Computed values

B6P in R-3m, P vacancy (VP), growth conditions most conducive to defect formation
functional: r2SCAN with HSE06 band edges
defect formation energy of the +2 charge state for E_F at the valence band edge: 3.29 eV
defect formation energy of the +1 charge state for E_F at the valence band edge: 3.07 eV
defect formation energy of the 0 charge state for E_F at the valence band edge: 4.26 eV
defect formation energy of the -1 charge state for E_F at the valence band edge: 5.62 eV
defect formation energy of the -2 charge state for E_F at the valence band edge: 8.21 eV
defect formation energy of the -3 charge state for E_F at the valence band edge: 11.59 eV

AgCuBrCl2 in P-1
functional: r2SCAN+rVV10
nearest-neighbour Cu–Cl distance: 2.27 Å
nearest-neighbour Cu–Br distance: 2.44 Å
nearest-neighbour Ag–Cl distance: 2.69 Å

cubic double perovskite Ba2CaOsO6, (100) face, outermost layer half a layer of O, subsurface 2 Ba
functional: DFT (r2SCAN)
workfunction: 1.9 eV

Ga3Al2P3S3 in Pmm2, Si on Al's site
functional: r2SCAN with HSE06 band edges
number of unpaired electrons (q = +1): 0.00
number of unpaired electrons (q = 0): 1
number of unpaired electrons (q = -1): 0.00

BeAl2SiN4 in I-42m, (110) face, outermost layer Al2N2, subsurface BeSiN2, from the bulk band edges
functional: DFT (r2SCAN)
EA: 2.0 eV

tetragonal SrTiO3 in I4/mcm, Ti vacancy
functional: r2SCAN with HSE06 band edges
remark: further charges may be stable; By its imaginary polar vibration the perfect crystal would distort at 0 K, and these numbers are for the undistorted form
PL FWHM (300 K, electron capture, initial charge +1): 0.78 eV

BaYCoMnO5 in Pm
functional: DFT (r2SCAN)
nearest-neighbour Co–O distance: 1.94 Å
nearest-neighbour Mn–O distance: 1.96 Å
nearest-neighbour Y–O distance: 2.36 Å
nearest-neighbour Ba–O distance: 2.72 Å

Ca4SiN4 in P21/c, (100) face, outermost layer Ca, subsurface N
functional: DFT (r2SCAN)
occupied surface-state energy relative to the VBM: 0.24 eV
depth of empty surface states below the conduction band minimum: 0.49 eV
mean in-plane tensile surface stress: 1.7 N/m

CoIrTe4 in P2/m
functional: r2SCAN+rVV10
center-to-center distance between adjacent layers in the bulk: 5.49 Å
closest interlayer contact distance: 3.55 Å

luzonite-type In3GaAs4 in P-43m
functional: r2SCAN+rVV10 with HSE06 band edges
p-type limit of E_F − E_V: -0.60 eV
n-type doping limit below the CBM: -0.99 eV

GaN, Al-P pair (AlGa–PN)
functional: hybrid DFT (HSE06)
remark: shallow levels aren't counted
highest thermodynamically stable charge state: 1 e
most negative stable charge state: 0 e

HgCd4Se5 in P3m1, Cd vacancy, site 1b at 1/3 2/3 0.1
functional: r2SCAN+rVV10 with HSE06 band edges
E_ZPL (electron capture, initial charge -1): 0.62 eV
reorganization energy for electron capture by the q = -1 defect: 0.28 eV
average phonon energy ⟨ħω⟩ for electron trapping at a defect of charge -1: 14 meV
classical energy barrier to non-radiative electron capture by the defect in charge state -1: 0.10 eV
vertical emission energy for radiative electron capture by the -1 state: 0.33 eV
PL FWHM (300 K, electron capture, initial charge -1): 0.29 eV

TmFe2O4 in R-3m, (01-15) face, outermost layer Fe, subsurface O, O and Tm
functional: DFT (r2SCAN)
remark: 4f moments left out
local magnetic moment of the topmost Fe atoms: 3.19 Bohr magnetons

SrLuCuS3 in Cmcm, interstitial H atom (H_i)
functional: r2SCAN with HSE06 band edges
ZPL (h⁺ capture at q = -1): 1.42 eV
relaxation energy for hole capture in charge state -1: 0.58 eV
average phonon energy for hole capture in charge state -1: 67 meV
lower-bound Huang-Rhys factor for capture of a hole by the defect with charge -1: 8.7
classical barrier height E_b for nonradiative h⁺ capture at q = -1: 0.31 eV
emission maximum assuming radiative hole capture by a center of charge -1: 0.84 eV

TiSiTe3 in R-3
functional: hybrid DFT (HSE06)
calculated bandgap in the monolayer limit: 0.68 eV

Ba2RhIrGe2 in P-4m2
functional: r2SCAN+rVV10
exfoliation energy: 39.1 meV/Å²
layer exfoliation energy (ΔE_exf): 114 meV per atom
single-layer electronic density of states at the Fermi energy: 0.70 per eV per atom
monolayer work function: 2.71 eV
M_tot (monolayer): 1.01 μB per formula unit

Sr2CeO4 in Pbam, (010) face, outermost layer O, subsurface Sr, from the bulk band edges
functional: hybrid DFT (HSE06)
EA: 0.8 eV

Sr3CaO4 in Cmmm, Ca on Sr's site, site 4f at 0.25 0.25 0.5, in the growth that favours it most
functional: r2SCAN with HSE06 band edges
formation energy with the Fermi level at midgap: 0.08 eV

TaPt2 in Cmcm, (100) face, outermost layer Pt, subsurface Ta
functional: DFT (r2SCAN)
workfunction: 5.4 eV

β-Ga2O3, P_i migration, +3 charge state
functional: DFT (r2SCAN)
remark: this method missed its lab check
energy barrier to migration along [0 1 0]: 1.97 eV

rutile SnO2, substitutional N impurity at the O site (NO)
functional: hybrid DFT (HSE06)
remark: shallow levels aren't counted
most negative stable charge state: -1 e

K4(H6TeO6)(P4O12)·2H2O in C2/c, (11-2) face, outermost layer H (out of H2O3), subsurface O (out of K2HO2), O, H, K2HO (out of K2HO2), KO2P, HO3 (out of H2O3) and P
functional: DFT (r2SCAN)
occupied surface-state energy relative to the VBM: 0.23 eV
mean in-plane tensile surface stress: 0.3 N/m

SrGa2Ge2O8 in P21/c, substitutional Li impurity at the Sr site (LiSr)
functional: r2SCAN with HSE06 band edges
PL FWHM (300 K, electron capture, initial charge 0): 0.70 eV

BaCaZnP2 in Cmc21, (010) face, outermost layer Ba, subsurface P, from the bulk band edges
functional: r2SCAN+rVV10
EA: 1.6 eV